Crystal, Case, Theory, Remark, Closest bonding distance of adsorbate N to surface Zn [angstrom], Closest bonding distance of adsorbate N to surface S [angstrom]
atomic N adsorbed on bare zinc-blende ZnS(110), adsorbate density 0.82 nm^-2, r²SCAN+rVV10, a bond of the surface opens, 1.93, 1.65